Q: What does r²SCAN+rVV10 give for Cs2S5 (P212121)?
A: The bulk modulus is 14 GPa.

Task: estimate the r2SCAN meta-GGA result for Fe6Si2B (P-62m).
Answer: energy of formation -0.27 eV per atom

Task: estimate the r2SCAN meta-GGA result for Ca3Co4Ge4 (#217).
Answer: largest atomic moment 1.04 μB, magnetisation 0.00 T, size of the spin polarisation at Fermi level 0.00 % and lead of parallel spins over the best other order -29 meV per magnetic atom

Q: What does r²SCAN+rVV10 with independent particles and HSE06's gap give for Mg2HgCdS4 (#121)?
A: The spread of the onset of absorption between polarisations is 0.21 eV, the electronic permittivity by independent particles is 4.96, the limiting solar efficiency of a film 500 nm thick is 9.4 % and the absorption coefficient at 589 nm is 0.00 per μm.

Q: What does r2SCAN meta-GGA give for LuGaBr (#164)?
A: The shear modulus is 17 GPa and the Young's modulus is 42 GPa.

Task: estimate the DFT (PBEsol) result for the Zr5Te6 (10-11) surface (#164).
Answer: surface energy 0.78 J/m²

Task: estimate the r²SCAN+rVV10 result for Sc3Zn2Al (#65).
Answer: bulk modulus 84 GPa

Q: What does r2SCAN meta-GGA give for Y(OH)S (#11)?
A: The shear modulus is 34 GPa and the Young's modulus is 89 GPa.